DFT results

crystal, space group, case, method, remark, result
wurtzite GaN, -, "Mg_Ga–F_i center, charge -1, spin 1/2, about Cs symmetry, nucleus: Ga with 4 N at 1.95 to 1.96 Å, 2.7 Å from the atom with the most spin", r2SCAN on HSE06 geometries, -, ⁶⁹Ga quadrupole coupling constant 4.99 MHz; N↑ − N↓ in the atom's Voronoi cell -0.002 electrons
ZnInGaO4, R3m, "Mn on Zn's site, ordered model, charge +3, 2 unpaired electrons, no free-carrier scattering, 1e20 defects/cm³", r2SCAN + T-matrix and Boltzmann transport, "this method missed its lab check on dopants that give free carriers; the defect's scattering is probably a little low; leaves out scattering by the defect's spin or reorientation; the real, disordered material conducts heat much less well", mean phonon scattering rate at 0.5 THz due solely to defect-induced IFC changes 0.12 ns⁻¹; mean phonon scattering rate at 1 THz due solely to defect-induced IFC changes 3.3 ns⁻¹; mean phonon scattering rate at 1.5 THz due solely to defect-induced IFC changes 36 ns⁻¹; mean phonon scattering rate at 2 THz due solely to defect-induced IFC changes 190 ns⁻¹; mean phonon scattering rate at 3 THz due solely to defect-induced IFC changes 99 ns⁻¹; mean phonon scattering rate at 4 THz due solely to defect-induced IFC changes 130 ns⁻¹
Rh in place of one Cu atom 3.7 Å below the Cu(110) surface, -, -, RPBE on rescaled rev-vdW-DF2 geometries, the same calculation in rev-vdW-DF2 missed its lab check on pure metals, energy to replace one copper atom with rhodium using the elemental solids as reservoirs -0.09 eV
2×1 reconstruction of the clean Ge(001) surface, -, "reaction AlCl3(g) → AlCl2* + Cl* (dissociative adsorption; the two halves go to the two atoms of one dimer) at whichever two nearby dimer atoms give the lowest path (bare Ge and bare Ge), 2.56 nm² cell", RPBE//r2SCAN+rVV10, not checked against measurements, "E_ads before reaction (negative = bound) -0.88 eV; reaction energy ΔE, separated reactants → product -0.32 eV; energy of the product at the best site found, relative to the separated reactants -0.46 eV"